Calculated properties

Crystal  Space group  System  Theory  Lattice constant a [Å]  Lattice constant c [Å]  Mean distance from the doped site to its 4 nearest neighbours [Å]  Change in volume per atom [%]
Sr$_2$Au$_3$Al$_4$Sb  P$\bar{4}$m2, #115  indium-for-gold substitution (InAu) (4-fold site), 1 in every 12 substituted  r2SCAN  4.568  10.74  2.944  1.287